Computed values

## fcc Ca, uniaxially strained by -2% along [001]
DFT-PBE results
N(E) within ~0.2 eV of E$_{F}$: 1.304 states/eV per atom
E$_{strain}$: 0.354 meV/atom
σ$_{uniaxial}$ (tensile > 0): -0.132 GPa

## TaWTe$_{4}$ (No. 187)
DFT-PBEsol results
N(E) within ~0.2 eV of E$_{F}$: 0.536 states/eV per atom

## Nb$_{2}$Mo$_{4}$IrPt (No. 6), uniaxially strained by -0.8% along [010]
DFT-PBEsol results
N(E) within ~0.2 eV of E$_{F}$: 1.105 states/eV per atom

## TiGe (No. 225)
DFT-r2SCAN results
N(E) within ~0.2 eV of E$_{F}$: 0.254 states/eV per atom
mean Fermi velocity ⟨v$_{F}$⟩: 3.996 10⁵ m/s

## Li$_{2}$NbSe$_{2}$ (No. 115), (001)-plane biaxial strain: +0.8%
BLYP results
N(E) within ~0.2 eV of E$_{F}$: 0.906 states/eV per atom
E$_{strain}$: 0.465 meV/atom
average in-plane stress (tensile positive): 0.438 GPa

## LaYTe6, sheet
DFT-PBE results
N(E) within ~0.2 eV of E$_{F}$: 0.228 states/eV per atom

## CaMnS$_{3}$ (No. 186), using the SrMnS$_{3}$ cell parameters
DFT-r2SCAN results
remark: doubtful
N(E) within ~0.2 eV of E$_{F}$: 0.089 states/eV per atom
spin polarization near the Fermi level: -27.44 %

## antiperovskite Mn$_{3}$AlN
DFT-PBEsol results
N(E) within ~0.2 eV of E$_{F}$: 0.619 states/eV per atom
spin polarization near the Fermi level: -25.83 %
maximum atom-resolved spin moment: 0.931 Bohr magnetons

## TaSn$_{2}$S$_{3}$Se$_{3}$ (No. 156), at 0.5 GPa
PBE+D3(BJ) results
N(E) within ~0.2 eV of E$_{F}$: 0.240 states/eV per atom

## PtZnSn$_{8}$ (No. 21)
DFT-r2SCAN results
N(E) within ~0.2 eV of E$_{F}$: 0.403 states/eV per atom

## PdAuSn2 (P-3m1), -0.75% uniaxial strain along [0001]
WC results
N(E) within ~0.2 eV of E$_{F}$: 0.399 states/eV per atom
mean Fermi velocity ⟨v$_{F}$⟩: 8.680 10⁵ m/s

## Ti$_{2}$CSn MAX phase (No. 194), under +6.75% shear between [0001] and [1-100]
DFT-PBE results
N(E) within ~0.2 eV of E$_{F}$: 0.489 states/eV per atom
E$_{strain}$: 19.76 meV/atom
σ$_{shear}$: 6.072 GPa

## La$_{5}$N$_{4}$Sb (No. 12), (010)-plane biaxial strain: -1.5%
DFT-PBEsol results
N(E) within ~0.2 eV of E$_{F}$: 0.181 states/eV per atom
E$_{strain}$: 3.278 meV/atom
average in-plane stress (tensile positive): -1.477 GPa

## LaMn2Ge2C (P4/mmm)
DFT-PBE results
N(E) within ~0.2 eV of E$_{F}$: 0.660 states/eV per atom
spin polarization near the Fermi level: -9.02 %
maximum atom-resolved spin moment: 0.649 Bohr magnetons

## Zr3CN (R-3)
DFT-r2SCAN results
N(E) within ~0.2 eV of E$_{F}$: 0.696 states/eV per atom

## Ti$_{2}$NbN$_{3}$ (No. 139)
DFT-PBEsol results
N(E) within ~0.2 eV of E$_{F}$: 0.418 states/eV per atom

## Ta$_{2}$Nb$_{3}$C$_{5}$ (No. 71), +1.5% [100] uniaxial strain, lateral dimensions fixed
revPBE results
N(E) within ~0.2 eV of E$_{F}$: 0.362 states/eV per atom
E$_{strain}$: 4.684 meV/atom
σ$_{uniaxial}$ (tensile > 0): 8.267 GPa

## MnFeCo$_{6}$ (No. 123)
DFT (LDA) results
N(E) within ~0.2 eV of E$_{F}$: 1.614 states/eV per atom
spin polarization near the Fermi level: 37.26 %
maximum atom-resolved spin moment: 2.323 Bohr magnetons

## Pt$_{7}$Au (No. 225)
DFT-PBE results
N(E) within ~0.2 eV of E$_{F}$: 1.517 states/eV per atom

## Zr$_{3}$CN$_{2}$ (No. 164), +2.25% [1-100] uniaxial strain, lateral dimensions fixed
DFT-PBEsol results
N(E) within ~0.2 eV of E$_{F}$: 0.301 states/eV per atom
E$_{strain}$: 8.548 meV/atom
σ$_{uniaxial}$ (tensile > 0): 10.04 GPa

## TiVO$_{4}$ (No. 119)
DFT-PBE results
N(E) within ~0.2 eV of E$_{F}$: 0.548 states/eV per atom
spin polarization near the Fermi level: 95.14 %
maximum atom-resolved spin moment: 0.784 Bohr magnetons

## Ti$_{2}$NCl (No. 187)
DFT-r2SCAN results
N(E) within ~0.2 eV of E$_{F}$: 0.463 states/eV per atom
mean Fermi velocity ⟨v$_{F}$⟩: 2.863 10⁵ m/s

## NbMoS3Se, sheet, +0.75% uniaxial strain along a shortest lattice vector
rev-vdW-DF2 results
N(E) within ~0.2 eV of E$_{F}$: 0.469 states/eV per atom

## IrPdSi2 (Pmn21), +3% biaxial strain in the (001) plane
DFT-PBEsol results
N(E) within ~0.2 eV of E$_{F}$: 0.187 states/eV per atom
E$_{strain}$: 25.01 meV/atom
average in-plane stress (tensile positive): 9.034 GPa

## TaW (No. 65), uniaxially strained by +2% along [010]
DFT-PBEsol results
N(E) within ~0.2 eV of E$_{F}$: 0.734 states/eV per atom
mean Fermi velocity ⟨v$_{F}$⟩: 6.511 10⁵ m/s

## Mn$_{3}$Co$_{3}$Pt$_{2}$ (No. 99), (001)-plane biaxial strain: -2%
DFT (LDA) results
remark: not the ground state
N(E) within ~0.2 eV of E$_{F}$: 1.429 states/eV per atom
spin polarization near the Fermi level: -12.80 %
maximum atom-resolved spin moment: 3.176 Bohr magnetons

## alpha-MnS (Fm-3m), +2.4% biaxial strain in the (001) plane
SCAN results
remark: not the ground state
N(E) within ~0.2 eV of E$_{F}$: 0.173 states/eV per atom
mean Fermi velocity ⟨v$_{F}$⟩: 3.974 10⁵ m/s
spin polarization near the Fermi level: 25.87 %
maximum atom-resolved spin moment: 4.465 Bohr magnetons
measured: unstrained MnS (α, Fm-3m): ordered moment 5 μB (for Mn, low temperature, neutron diffraction)

## LiMg$_{2}$ (No. 194), uniaxially strained by -2% along [0001]
DFT-PBE results
remark: doubtful
N(E) within ~0.2 eV of E$_{F}$: 0.383 states/eV per atom

## Sr$_{2}$ZnOsO$_{6}$ (No. 123)
DFT-PBEsol results
N(E) within ~0.2 eV of E$_{F}$: 0.581 states/eV per atom

## A15 Nb$_{3}$Os (No. 223)
PBEsol+SOC results
N(E) within ~0.2 eV of E$_{F}$: 0.669 states/eV per atom

## ScNi2 (Fd-3m), +1% biaxial strain in the (001) plane, other dimensions held
DFT-PBEsol results
N(E) within ~0.2 eV of E$_{F}$: 0.736 states/eV per atom
E$_{strain}$: 2.600 meV/atom
average in-plane stress (tensile positive): 3.294 GPa

## B2 CuPd (Pm-3m), +2% biaxial strain in the (001) plane, other dimensions held
revPBE results
remark: doubtful
N(E) within ~0.2 eV of E$_{F}$: 0.686 states/eV per atom
average in-plane stress (tensile positive): 5.355 GPa